Computed values

With GGA-PBEsol, we obtain for the (010) face of Ti3AuAl2 [Cmmm] (17.6 Å film) a γ_surf of 1.97 J/m^2. With mBEEF, we obtain for NbFe [Pm-3m] a total magnetic moment per atom of 0.57 μ_B/atom. Calculations on PuPt [Cmcm] with PET-OMat-S (machine-learned potential) yield an atomic volume of 22.7 Å3/atom. With GGA-PBEsol, we obtain for MgY2CoO6 [R-3] an E_f of -2.65 eV/atom. Calculations on Cd4Hg3Se3Te4 [Cm] with r2SCAN meta-GGA yield an a-axis length of 7.827 Å, a b lattice parameter of 4.519 Å and a c of 25.91 Å. Calculations on a neutral vacancy on the indium sublattice (site 2 of 2) in ordered In0.5Al0.5Sb [R3m] (32-atom cell) with HSE06 hybrid DFT yield a computed largest E_g near the Fermi energy of 0.851 eV and a computed energy gap between occupied and unoccupied states of 0.000 eV. With DFT-LDA, we obtain for TiAu2 [I4/mmm] a density of electronic states g(E) within roughly 0.4 eV on either side of the Fermi level of 0.796 states/eV per atom and a largest atomic spin magnetic moment of 0.000 μ_B. Calculations on the (101) face of palladium sulfide [P42/mmc] (9.1 Å film) with GGA-PBEsol yield a γ_surf of 0.76 J/m^2. With r2SCAN+SOC, we obtain for a molybdenum substitutional on vanadium in ordered TiVGe0.5Si0.5 [P4mm] (1 in 8) (remark: doubtful: it includes the strain energy of another functional's geometry) an energy of substitution of 0.26 eV. With r2SCAN meta-GGA, we obtain for the (11-20) face of Ni2CuIn2 [P3m1] (6.3 Å film) an electron work function of 4.54 eV. Calculations on a free-standing 2D crystal of ordered HfS1.2Se0.8 [C2/m] (1 layer) with HSE06+D3(BJ) (remark: doubtful) yield a conduction-band effective mass of 0.61 m0. Calculations on a neutral Ru vacancy in RuPdSi4 [R-3m] (24-atom cell) with GGA-PBEsol yield a density of electronic states g(E) within roughly 0.4 eV on either side of the Fermi level of 0.359 states/eV per atom.